{"formula": "HfO2:La,Sc (P21/c monoclinic), La on 6.25% and Sc on 6.25% of cation sites, compensating vacancies on 3.12% of O sites", "case": "stress-free, one quasi-random Hf28La2Sc2O62 cell", "xc": "DFT-LDA", "remark": "not checked against measurements", "mean optical permittivity": 4.92}
{"formula": "amorphous In-Ga-Zn oxide (In:Ga:Zn = 2:1:1)", "case": "O atom (bonded to 2 In, 1 Ga and 1 Zn; 3.78 Å from the defect) at interstitial H (charge +1; as a hydroxyl; nearest metals Ga at 2.3 Å, Zn at 2.5 Å, In at 2.7 Å, Ga at 2.7 Å and Zn at 2.8 Å)", "xc": "HSE06 on r²SCAN geometries", "remark": "such values missed their lab check; a learned potential made the glass", "quadrupole coupling C_Q of ¹⁷O [MHz]": -3.08}
{"formula": "amorphous SiN:H containing 20 at.% hydrogen (modeled as Si44N62H26)", "case": "reaction Si-N + CH3OH → Si-OCH3 + H-N of one molecule with one Si-N bond, at one 1.74 Å bond picked as typical, with the attacked Si bonded to 1 H and 3 N, and the leaving N to 3 Si at angles of 111° and 126° to the bond", "xc": "r²SCAN+rVV10", "remark": "this method missed its lab check on reaction energies; the glass is a bond-switching model; the attacked bond doesn't fully break", "free energy of reaction (each gas at 1 bar, 25 °C) [eV]": 2.84, "free energy of reaction (each gas at 1 bar, 400 °C) [eV]": 3.64, "free energy of reaction (each gas at 1 bar, 900 °C) [eV]": 4.66}
{"formula": "HOCl + SiH(SiH3)3 → HCl + SiH(SiH3)2(OSiH3) (in water)", "case": "undissociated molecules at 1 mol/L in pure water, no explicit solvent", "xc": "ωB97M-V/SMD//B3LYP-D4", "remark": "checked against only a few measurements", "Gibbs energy of reaction at 25 °C [kJ/mol]": -393.1, "electronic energy of reaction [kJ/mol]": -397.0}
{"formula": "interstitial H in amorphous In-Zn oxide (In:Zn = 2:1)", "case": "168-atom sample no. 4, Fermi level at the conduction band minimum, against ½H2", "xc": "r²SCAN", "remark": "a learned potential made the glass; the activation energy is too high, to judge by measurements", "lowest formation energy plus long-range migration barrier (charge +1) [eV]": -0.36}
{"formula": "diamond-cubic Ge", "sg": "Fd-3m, cubic", "case": "Br(Ge), charge +1", "xc": "GGA-PBEsol", "remark": "rough, as its electronic state depends on the k-points; the host's gap nearly or wholly closes in this functional", "on-site force constant of Br (softest direction) [eV/Å²]": 1.4, "on-site force constant of Br (intermediate direction) [eV/Å²]": 1.4, "on-site force constant of Br (stiffest direction) [eV/Å²]": 2.1}
{"formula": "the gas-phase dissociative ionization e⁻ + RuF5 → RuF4⁺ + F + 2 e⁻", "xc": "r²SCAN-D4//ωB97X-D3(BJ)", "remark": "not checked against measurements; a ground state's spin is unsure", "thermochemical threshold energy at 0 K [eV]": 14.44}
{"formula": "aqueous-phase ligand substitution step [Zn(H2O)6]²⁺ + C3H4N2 ⇄ [Zn(C3H4N2)(H2O)5]²⁺ + H2O", "case": "ligand, in any protonation state: imidazole", "xc": "ωB97M-V/SMD//B3LYP-D4 with 12 explicit outer waters plus a DLPNO-CCSD(T) correction found without them", "remark": "the same calculation in ωB97M-V/SMD missed its lab check; the method's mean absolute error on like measurements is 2.3 log units", "log10 of the binding constant at 25 °C": 4.5}
{"formula": "one additional H atom incorporated in an amorphous TiSi matrix", "case": "in one cell, at the most stable site, with nearby atoms Ti 1.86, Ti 1.89, Ti 1.92, Ti 1.93 Å away, without zero-point energy", "xc": "RPBE on rescaled r²SCAN geometries", "remark": "not checked against measurements; a learned potential made the glass", "solution energy at the most stable site (per atom, from H2 gas) [eV]": -0.32}
{"formula": "surface reaction WCl* + H* = W* + HCl* on the (110) facet of W", "xc": "RPBE//rev-vdW-DF2", "remark": "only an estimate, as no saddle converged", "activation barrier from the separately adsorbed reactants [eV]": 2.67}
{"formula": "reaction Ru(PhEt)(chd)* → Ru(chd)* + PhEt* on Ru(0001) precovered with 0.6 PhEt per nm²", "case": "1.59 nm² cell, PhEt: ethylbenzene, chd: 1,3-cyclohexadiene", "xc": "RPBE//rev-vdW-DF2", "remark": "any barrier to entering the layer is left out; DFT didn't follow the whole path", "energy of the transition state relative to the gas-phase reactant [eV]": 2.14}
{"formula": "CC(O)CCO* → 2 CCO* on Mo(321)", "xc": "optB88-vdW//rev-vdW-DF2", "remark": "the same calculation in rev-vdW-DF2 missed its lab check", "activation barrier from the adsorbed reactant [eV]": 1.05}
{"formula": "wurtzite GaN", "sg": "P63mc, hexagonal", "case": "Li(Ga), charge -2, no free-carrier scattering, 1e20 defects/cm³, averaged over directions", "xc": "HSE06 (partly with r²SCAN force constants) + T-matrix and Boltzmann transport", "remark": "the same calculation in r2SCAN missed its lab check on dopants that give free carriers", "lattice thermal conductivity at 300 K (with only the defect's mass change) [W/(m K)]": 167}
{"formula": "gaseous NbCl3", "xc": "PBE0-D3(BJ)", "shortest Nb-Cl distance (centre to ligand) [Å]": 2.264, "longest Nb-Cl distance (centre to ligand) [Å]": 2.283, "intrinsic atomic orbital charge on the central Nb [e]": 1.02, "Bader charge on the central Nb [e]": 1.74}
{"formula": "decomposition of adsorbed Al(acac)(CH3CH(CH2)CH3)2 to adsorbed Al(CH3CH(CH2)CH3)2 and adsorbed acetylacetonate on the Al/Ir-terminated (110) surface of IrAl", "case": "acac: acetylacetonate", "xc": "RPBE//rev-vdW-DF2", "remark": "an earlier saddle may be higher; no saddle, and the path may rise further", "energy of the proposed path's top relative to the gas-phase reactant [eV]": 1.69}
{"formula": "m-Hf0.5Zr0.5O2 (100) slab in vacuum (P21/c, 6 cation layers)", "case": "Hf and Zr in alternate planes, with 4 H2O taken up on each face per 27 Å² cell", "xc": "r²SCAN+rVV10", "remark": "not checked against measurements; some molecules are loosely bound and turn easily; sensitive to the arrangement of H", "mean bond length in cation layer 1 (counted from the face with the higher vacuum level) [Å]": 2.134, "mean bond length in cation layer 2 (counted from the face with the higher vacuum level) [Å]": 2.136, "mean bond length in cation layer 3 (counted from the face with the higher vacuum level) [Å]": 2.135, "mean bond length in cation layer 4 (counted from the face with the higher vacuum level) [Å]": 2.135, "mean bond length in cation layer 5 (counted from the face with the higher vacuum level) [Å]": 2.136, "mean bond length in cation layer 6 (counted from the face with the higher vacuum level) [Å]": 2.134}